Computed values

monoclinic SrPtAuBi2 [P2_1/m, monoclinic]; r²SCAN+rVV10; imaginary part of the dielectric constant due to interband transitions at 0.5 eV: 84; imaginary part of the dielectric constant due to interband transitions at 0.75 eV: 45; imaginary part of the dielectric constant due to interband transitions at 1 eV: 25; imaginary part of the dielectric constant due to interband transitions at 1.25 eV: 18; imaginary part of the dielectric constant due to interband transitions at 1.5 eV: 14; imaginary part of the dielectric constant due to interband transitions at 2 eV: 17
orthorhombic Co2NiGe2 [Pmma, orthorhombic]; DFT-HSE06; computed band gap: 0.00 eV
triclinic CuC5N2H5I [P-1, triclinic]; r²SCAN+rVV10; elastic stiffness C44: 27.5 GPa; elastic stiffness C55: 7.9 GPa; elastic stiffness C66: 9.3 GPa; elastic stiffness C14: -1.9 GPa; elastic stiffness C15: 1.5 GPa; elastic stiffness C16: -1.5 GPa
tetragonal TaVPdAu [P4mm, tetragonal]; DFT-r2SCAN; ΔEf: -0.24 eV per atom
cubic SrCu3Rh4O12 [Im-3, cubic]; DFT-r2SCAN; net spin moment: 0.05 Bohr magnetons per atom
rhombohedral K2YNb6Cl18 [R-3, rhombohedral]; r²SCAN shifted to the HSE06 gap; refractive index perpendicular to the c axis at 589 nm: 1.06; index of refraction along c at a wavelength of 589 nm: 3.98
Y3AsTe2 [Immm]; r²SCAN+rVV10 (remark: metallic, and in good metals electrons carry most of the heat); Pugh's ratio B/G: 1.76; longitudinal wave velocity: 4.55 km s⁻¹; shear wave velocity: 2.58 km s⁻¹; Debye-averaged speed of sound: 2.87 km s⁻¹; Debye temperature: 283 K; κL,min: 0.59 W/(m·K)
orthorhombic SrCm2O4 [Cmcm, orthorhombic]; DFT-r2SCAN; me*: 0.80 m0
trigonal KTlF4 [P3_1, trigonal]; DFT-r2SCAN; energy separation between the two highest valence bands: 0.00 eV
monoclinic BaGa2As2 [P2_1/c, monoclinic]; r²SCAN+rVV10 shifted to the HSE06 gap; index of refraction at 589 nm along a principal axis tilted 11° from a: 4.16; RI at 589 nm (14° from the c axis): 4.57; refractive index along the b axis at 589 nm: 4.87
rhombohedral K6InF12 [R-3, rhombohedral]; DFT-r2SCAN; ab-plane hole mass: 22 m0; m*h,∥c: 38 m0
tetragonal SrAu2Zn2 [I4/mmm, tetragonal]; DFT-r2SCAN; average volume per atom: 21.3 A^3/atom